Compound  Case  Method  Remark  Result
N dangling bond back-bonded to two Si with F added, near the interface of Si$_3$N$_4$ with the polar faces of GaN  2.5 Å deep in a-Si$_3$N$_4$ on N-face GaN (000-1), interface 2  r2SCAN  one site in one model; one charge is only metastable; the glass itself may hold the carrier; a lower structure may be missing; the passivant doesn't stay bonded at the defect; the defect moves or rebonds away from this site; the same calculation in HSE06 missed its lab check  thermodynamic charge transition level ε(+2/+1) referenced to the GaN valence band maximum 0.26 eV
Ga dangling bond with three N back-bonds and added NH$_2$ near the SiO$_2$ interface on the polar faces of GaN  SiO$_2$/GaN interface 1, gallium-polar (0001) orientation of the GaN, 0.6 Å into the GaN  HSE06  one site in one model; a lower structure may be missing; the passivant also bonds to other atoms; its depth differs with its charge; this method missed its lab check  thermodynamic charge transition level ε(+2/0) referenced to the GaN valence band maximum 0.67 eV
substitutional C on the N site near the interface of Al$_2$O$_3$ on GaN(0001)  Al$_2$O$_3$/GaN interface 1, gallium-polar (0001) orientation of the GaN, 4.1 Å into the GaN  HISS  one site in one model; the same calculation in HSE06 missed its lab check  thermodynamic charge transition level ε(+1/0) referenced to the GaN valence band maximum 0.34 eV; thermodynamic charge transition level ε(0/-1) referenced to the GaN valence band maximum 1.08 eV